Computed values

BaCuP (space group P213)
functional: r2SCAN
me* (DOS): 2.5 m0
300 K effective density of conduction-band states NC: 1e+20 per cm³
splitting between the lowest and second-lowest conduction bands: 0.00 eV
hole mass: 1.2 m0
valence-band density-of-states effective mass: 5.9 m0
hole effective density of states (Nv) at 300 K: 3.6e+20 per cm³

orthorhombic K₃Na₂SnAs₃ (space group Cmce, orthorhombic)
functional: r2SCAN+rVV10
me* (DOS): 0.19 m0
300 K effective density of conduction-band states NC: 2.1e+18 per cm³
splitting between the lowest and second-lowest conduction bands: 0.32 eV
hole mass: 2.2 m0
valence-band density-of-states effective mass: 3.5 m0
hole effective density of states (Nv) at 300 K: 1.7e+20 per cm³

rhombohedral PbMnIn₂I₆ (space group R3, rhombohedral)
functional: r2SCAN+U+rVV10
me* (DOS): 1.4 m0
300 K effective density of conduction-band states NC: 4e+19 per cm³
energy separation to the next conduction band of the same spin: 0.31 eV
hole mass: 4.1 m0
valence-band density-of-states effective mass: 6.0 m0
hole effective density of states (Nv) at 300 K: 3.7e+20 per cm³

orthorhombic NiCo₃O₈ (space group Cmc2₁, orthorhombic)
functional: r2SCAN+U
me* (DOS): 6.7 m0
300 K effective density of conduction-band states NC: 4.3e+20 per cm³
energy separation to the next conduction band of the same spin: 0.00 eV
hole mass: 8.1 m0
valence-band density-of-states effective mass: 10 m0
hole effective density of states (Nv) at 300 K: 8.2e+20 per cm³

tetragonal Fr₂KMnF₆ (space group I4/mmm, tetragonal)
functional: r2SCAN+U
me* (DOS): 6.4 m0
300 K effective density of conduction-band states NC: 4e+20 per cm³
energy separation to the next conduction band of the same spin: 3.16 eV
separation between the spin-up and spin-down conduction band minima: 2.08 eV
hole mass: 7.4 m0
valence-band density-of-states effective mass: 12 m0

monoclinic RbKSiSe₃ (space group C2/m, monoclinic)
functional: r2SCAN+rVV10
me* (DOS): 1.0 m0
300 K effective density of conduction-band states NC: 2.6e+19 per cm³
splitting between the lowest and second-lowest conduction bands: 0.89 eV
hole mass: 1.8 m0
valence-band density-of-states effective mass: 1.7 m0
hole effective density of states (Nv) at 300 K: 5.5e+19 per cm³

monoclinic BiSnS₂Cl (space group C2/m, monoclinic)
functional: r2SCAN+rVV10
me* (DOS): 0.78 m0
300 K effective density of conduction-band states NC: 1.7e+19 per cm³
splitting between the lowest and second-lowest conduction bands: 0.03 eV
hole mass: 0.44 m0
valence-band density-of-states effective mass: 0.70 m0
hole effective density of states (Nv) at 300 K: 1.5e+19 per cm³

tetragonal InAsS₄ (space group I-4, tetragonal)
functional: r2SCAN+rVV10
me* (DOS): 0.86 m0
300 K effective density of conduction-band states NC: 2e+19 per cm³
splitting between the lowest and second-lowest conduction bands: 1.28 eV
hole mass: 1.2 m0
valence-band density-of-states effective mass: 1.8 m0
hole effective density of states (Nv) at 300 K: 6.2e+19 per cm³

CsAuI2Cl (space group I4/mmm)
functional: r2SCAN+rVV10
me* (DOS): 1.4 m0
300 K effective density of conduction-band states NC: 4.4e+19 per cm³
splitting between the lowest and second-lowest conduction bands: 2.18 eV
hole mass: 0.19 m0
valence-band density-of-states effective mass: 0.93 m0
hole effective density of states (Nv) at 300 K: 2.3e+19 per cm³

hexagonal BaY₄Si₃O₁₃ (space group P6₃, hexagonal)
functional: r2SCAN
me* (DOS): 2.5 m0
300 K effective density of conduction-band states NC: 9.8e+19 per cm³
splitting between the lowest and second-lowest conduction bands: 0.20 eV
hole mass: 6.4 m0
valence-band density-of-states effective mass: 10 m0
hole effective density of states (Nv) at 300 K: 7.9e+20 per cm³

orthorhombic Ba₃ThSe₇ (space group Imm2, orthorhombic)
functional: r2SCAN+rVV10
me* (DOS): 1.6 m0
300 K effective density of conduction-band states NC: 5.2e+19 per cm³
splitting between the lowest and second-lowest conduction bands: 0.78 eV
hole mass: 1.6 m0
valence-band density-of-states effective mass: 2.9 m0
hole effective density of states (Nv) at 300 K: 1.3e+20 per cm³

monoclinic MnP₃O₉ (space group Cc, monoclinic)
functional: r2SCAN+U
me* (DOS): 14 m0
300 K effective density of conduction-band states NC: 1.3e+21 per cm³
energy separation to the next conduction band of the same spin: 0.00 eV
separation between the spin-up and spin-down conduction band minima: 2.18 eV
hole mass: 18 m0
valence-band density-of-states effective mass: 12 m0

TlZrS2Cl (space group P21/m)
functional: r2SCAN+rVV10
me* (DOS): 2.5 m0
300 K effective density of conduction-band states NC: 1e+20 per cm³
splitting between the lowest and second-lowest conduction bands: 0.24 eV
hole mass: 0.89 m0
valence-band density-of-states effective mass: 2.2 m0
hole effective density of states (Nv) at 300 K: 8.2e+19 per cm³

orthorhombic Sr₄CoNbO₈ (space group Cmmm, orthorhombic)
functional: r2SCAN+U
me* (DOS): 1.9 m0
300 K effective density of conduction-band states NC: 6.7e+19 per cm³
splitting between the lowest and second-lowest conduction bands: 0.47 eV
hole mass: 1.9 m0
valence-band density-of-states effective mass: 3.2 m0
hole effective density of states (Nv) at 300 K: 1.4e+20 per cm³

trigonal TlCrVCl₆ (space group P-31c, trigonal)
functional: r2SCAN+U+rVV10
me* (DOS): 6.4 m0
300 K effective density of conduction-band states NC: 4e+20 per cm³
energy separation to the next conduction band of the same spin: 0.00 eV
separation between the spin-up and spin-down conduction band minima: 1.34 eV
hole mass: 6.9 m0
valence-band density-of-states effective mass: 5.5 m0

triclinic La₂S₆O₂₁ (space group P-1, triclinic)
functional: r2SCAN
me* (DOS): 43 m0
300 K effective density of conduction-band states NC: 7.1e+21 per cm³
splitting between the lowest and second-lowest conduction bands: 0.01 eV
valence-band density-of-states effective mass: 18 m0
hole effective density of states (Nv) at 300 K: 2e+21 per cm³
energy spacing of the two uppermost valence bands: 0.00 eV

monoclinic TlGeAsO₄ (space group P2₁/m, monoclinic)
functional: r2SCAN+rVV10
me* (DOS): 1.1 m0
300 K effective density of conduction-band states NC: 2.7e+19 per cm³
splitting between the lowest and second-lowest conduction bands: 0.00 eV
hole mass: 2.3 m0
valence-band density-of-states effective mass: 4.6 m0
hole effective density of states (Nv) at 300 K: 2.5e+20 per cm³

Ce6Si4S17 (space group P-1)
functional: r2SCAN
me* (DOS): 17 m0
300 K effective density of conduction-band states NC: 1.8e+21 per cm³
energy separation to the next conduction band of the same spin: 0.01 eV
separation between the spin-up and spin-down conduction band minima: 0.12 eV
valence-band density-of-states effective mass: 13 m0
hole effective density of states (Nv) at 300 K: 1.2e+21 per cm³

monoclinic K₂Ba₃Cu₂Sb₂S₁₀ (space group C2/m, monoclinic)
functional: r2SCAN+rVV10
me* (DOS): 2.1 m0
300 K effective density of conduction-band states NC: 7.8e+19 per cm³
splitting between the lowest and second-lowest conduction bands: 0.08 eV
hole mass: 2.7 m0
valence-band density-of-states effective mass: 4.9 m0
hole effective density of states (Nv) at 300 K: 2.7e+20 per cm³

trigonal Y₂GeCl₂ (space group P-3m1, trigonal)
functional: r2SCAN+rVV10
me* (DOS): 1.1 m0
300 K effective density of conduction-band states NC: 2.8e+19 per cm³
splitting between the lowest and second-lowest conduction bands: 2.31 eV
hole mass: 1.0 m0
valence-band density-of-states effective mass: 2.4 m0
hole effective density of states (Nv) at 300 K: 9.6e+19 per cm³

Cs2PtBr3Cl (space group Amm2)
functional: r2SCAN+rVV10
me* (DOS): 1.5 m0
300 K effective density of conduction-band states NC: 4.8e+19 per cm³
splitting between the lowest and second-lowest conduction bands: 2.87 eV
hole mass: 11 m0
valence-band density-of-states effective mass: 8.9 m0
hole effective density of states (Nv) at 300 K: 6.7e+20 per cm³

KNaGeF6 (space group Pnma)
functional: r2SCAN
me* (DOS): 0.65 m0
300 K effective density of conduction-band states NC: 1.3e+19 per cm³
splitting between the lowest and second-lowest conduction bands: 1.00 eV
hole mass: 14 m0
valence-band density-of-states effective mass: 14 m0
hole effective density of states (Nv) at 300 K: 1.3e+21 per cm³

monoclinic Co₆OF₁₁ (space group C2, monoclinic)
functional: r2SCAN+U
me* (DOS): 12 m0
300 K effective density of conduction-band states NC: 1.1e+21 per cm³
energy separation to the next conduction band of the same spin: 0.22 eV
separation between the spin-up and spin-down conduction band minima: 2.15 eV
hole mass: 21 m0
valence-band density-of-states effective mass: 18 m0

tetragonal K₂ZrI₂Cl₄ (space group I4/mmm, tetragonal)
functional: r2SCAN+rVV10
me* (DOS): 5.3 m0
300 K effective density of conduction-band states NC: 3e+20 per cm³
splitting between the lowest and second-lowest conduction bands: 0.00 eV
hole mass: 1.5 m0
valence-band density-of-states effective mass: 2.2 m0
hole effective density of states (Nv) at 300 K: 8e+19 per cm³